{"compound": "ScAgAuIn", "space_group": "#216", "method": "r²SCAN", "abs. cross section per particle volume (small sphere in water, 400–700 nm) [μm²/μm³]": 18, "abs. cross section per particle volume (small sphere in water, 700–1350 nm) [μm²/μm³]": 4.5}
{"compound": "Ba₃Au₂Ga₄", "space_group": "#12", "method": "r²SCAN", "elastic constant C44 [GPa]": 19.2, "elastic constant C55 [GPa]": 20.5, "elastic constant C66 [GPa]": 17.3, "elastic constant C15 [GPa]": -5.1, "elastic constant C25 [GPa]": -2.3, "elastic constant C35 [GPa]": -6.2}
{"compound": "Y3CuS2", "space_group": "Immm", "method": "r²SCAN", "total magnetic moment per atom [Bohr magnetons per atom]": 0.06}
{"compound": "Pd₅Se", "space_group": "#12", "method": "r²SCAN", "atomic volume [A^3/atom]": 15.4}
{"compound": "BaPtSeO6", "space_group": "P312", "method": "r²SCAN", "O 2p electron count per atom (filled states)": 4.8, "centroid of the occupied O 2p PDOS (E_VBM = 0) [eV]": -3.31}
{"compound": "Ag₂AlBSe₄", "space_group": "#82", "method": "r²SCAN", "electron effective mass for density of states calculations [m_0]": 0.16, "N_c at 300 K [cm⁻³]": 1.6e+18, "splitting between the lowest and second-lowest conduction bands [eV]": 0.64, "effective mass of holes [m_0]": 0.98, "valence-band density-of-states effective mass [m_0]": 2.4, "effective density of states in the valence band at 300 K [cm⁻³]": 9.2e+19}
{"compound": "CsTl(HF₂)₂", "space_group": "#97", "method": "r²SCAN", "mean net atomic charge of Cs from Bader analysis [e]": 0.92, "mean net atomic charge of Tl from Bader analysis [e]": 0.89, "mean net atomic charge of H from Bader analysis [e]": 0.73, "mean net atomic charge of F from Bader analysis [e]": -0.82}
{"compound": "Cd3PtO2(BO3)2", "space_group": "C2/m", "method": "r²SCAN", "atomic volume [A^3/atom]": 11.6}
{"compound": "Ni₄IrCu₄", "space_group": "#139", "method": "r²SCAN", "Fermi-level density of states g(E_F) in the presence of SOC [per eV per atom]": 0.99, "atomisation energy per atom including spin-orbit effects [eV per atom]": 4.40}
{"compound": "δ-VN", "method": "r²SCAN", "interband contribution to ε_2 at 3 eV": 12, "interband contribution to ε_2 at 5 eV": 7.2}
{"compound": "RbNa2Au3P2", "space_group": "R-3m", "method": "r²SCAN", "minimum gold–phosphorus bond distance d_min [Å]": 2.42, "minimum sodium–phosphorus bond distance d_min [Å]": 2.97, "minimum rubidium–gold bond distance d_min [Å]": 3.60}
{"compound": "LaRu₂C₂", "space_group": "#70", "method": "r²SCAN", "atomic volume [A^3/atom]": 14.1}
{"compound": "La₃MnWO₆S₃", "space_group": "#176", "method": "r²SCAN", "average Bader volume of La [Å3]": 18.1, "average Bader volume of Mn [Å3]": 9.1, "average Bader volume of W [Å3]": 9.2, "average Bader volume of O [Å3]": 12.4, "average Bader volume of S [Å3]": 22.8}
{"compound": "ordered Hf₀.₅Zr₀.₅Au", "space_group": "#99", "method": "r²SCAN", "remark": "metallic, and in good metals electrons carry most of the heat", "electronic thermal conductivity from the Wiedemann–Franz law at 300 K [W m⁻¹ K⁻¹]": 43, "B/G ratio": 2.26, "compressional wave velocity [km s⁻¹]": 4.04, "shear sound velocity [km s⁻¹]": 2.13, "average sound velocity [km s⁻¹]": 2.38, "T_Debye [K]": 263, "minimal lattice thermal conductivity (k_min) [W m⁻¹ K⁻¹]": 0.64}
{"compound": "ordered SrMg₀.₅Zn₁.₅Si₂", "space_group": "#115", "method": "r²SCAN", "mean net atomic charge of Sr from Bader analysis [e]": 1.37, "mean net atomic charge of Mg from Bader analysis [e]": 1.55, "mean net atomic charge of Zn from Bader analysis [e]": -0.06, "mean net atomic charge of Si from Bader analysis [e]": -1.03}
{"compound": "Fe₂ZrGe", "space_group": "#225", "method": "r²SCAN", "interband contribution to ε_2 at 3 eV": 19, "interband contribution to ε_2 at 5 eV": 12}